First-principles data

formula, symmetry, system, functional, lowest optical phonon at the zone centre (negative if imaginary) [cm⁻¹]
Ge5Si3, No. 156, at 6 GPa, PET-MAD-S 1.6 (machine-learned potential), 53.22
K3SI, No. 146, -, PET-MAD-S 1.6 (machine-learned potential), 42.22
4H-Ge, -, +3% biaxial strain in the (10-10) plane, Tersoff (force field), 74.15
PdGeAs, No. 216, -, PBE, 120.4